Calculated properties

compound & system & method & remark & transition level above valence band of Si0.75Ge0.25 (0/-2) [eV] & transition level above valence band of Si0.75Ge0.25 (-1/-2) [eV] \\
\hline
interstitial O near the interface of SiO2 on Si0.75Ge0.25(001) strained to Si & 1.9 Å into the amorphous SiO2 from interface 1, bonded to 1 Ge + 2 Si at charge +1, bonded to 2 Si at charge -2 & HISS & one site in one model; one charge is only metastable; not converged with the cell's size; the same calculation in HSE06 missed its lab check & 2.10 & 1.65 \\